Formula & Functional & Share of {100} facets [%] & avg. workfunction [eV] & Spread of the work function Φ [meV] & Averaged surface stress [N/m] \\
\hline
ZrC (B1) at C richness 0.5 & VASP (PBEsol) & 86.5 & 4.18 & 124 & 2.61 \\